formula; system; theory; remark; smallest-magnitude principal value of the ⁹¹Zr hyperfine tensor [MHz]; A(⁹¹Zr) principal value (middle in magnitude) [MHz]; ⁹¹Zr hyperfine interaction tensor eigenvalue of greatest magnitude [MHz]
zircon-type ZrSiO4; V_Zr–P_Si complex, charge 0, spin 1/2, about C1 symmetry, nucleus: Zr with 8 O at 2.12 to 2.28 Å, 4.22 Å from the atom with the most spin; HSE06; "this charge is never the stable one; the isotropic part is numerically unsure by about 3 MHz; the isotropic part lacks core polarization"; 0.53; 0.83; 1.10